Simulation summary

PtSe2 on TiNBr was studied in r²SCAN+rVV10 with HSE06 band edges, where its CBO (PtSe2 − TiNBr) equals 1.241 eV. Within r²SCAN+rVV10 with HSE06 band edges, the Ba3GeO(010) (Pnma)/CaWO4(001) (I41/a) interface is found to have a VBO (Ba3GeO − CaWO4) of 5.07 eV and a CBO (Ba3GeO − CaWO4) of 0.07 eV.